Task: estimate the DD-PBE0 on HSE06 geometries result for Pd incorporated on the Al sublattice in wurtzite aluminium nitride (space group P6_3mc) (charge -1, spin 1, about Cs symmetry, nucleus: Al with 4 N at 1.85 to 1.91 Å, 3.09 Å from the atom with the most spin, mean of 2 alike).
Answer: aluminum-27 nuclear quadrupole coupling eQV_zz/h -4.54 MHz and net unpaired spin inside the atomic Voronoi polyhedron 0.003 electrons

Task: estimate the r2SCAN on HSE06 geometries result for a C–F defect pair (C(O)–F(O)) in corundum (aluminum(III) oxide) (charge +1, spin 1, about C1 symmetry, nucleus: Al with 5 O at 1.82 to 2.09 Å and 1 C at 2.10 Å, 2.1 Å from the atom with the most spin) (remark: the ground state is unsure; the sign means little, as η is near 1).
Answer: aluminum-27 nuclear quadrupole coupling eQV_zz/h -4.81 MHz